ωB97X-D3(BJ) gives the formation of Cu(CH₃N(CH₃)CH₂C(CH₃)O)(dmap) and H₂ from Cu(dmap)2 and atomic hydrogen by gas-phase abstraction (dmap: 1-dimethylamino-2-propoxide) a Hirshfeld charge of Cu in the first product of 0.27 e, a distance between the two newly bonded H atoms in the second product of 0.76 angstrom and a Mayer bond order between the two newly bonded H atoms of the second product of 1.00.

ωB97X-D3(BJ) predicts that the gas-phase abstraction by OH from Cu(dmap)2, giving Cu(CH₃N(CH₂)CH₂CH(CH₃)O)(dmap) and H₂O (dmap: 1-dimethylamino-2-propoxide) has a Hirshfeld charge of Cu in the first product of 0.50 e, a newly formed O–H bond distance in product 2 of 0.96 angstrom, a MBO(O–H) for the new bond in the second product of 1.00 and a net charge on O in the second product from Hirshfeld population analysis of -0.33 e.